Simulation summary

KSb5S8 in Pc
functional: vdW-DF-cx
calculated minimum direct energy gap: 1.38 eV
experimental value: optical gap = 1.82 eV (crystalline)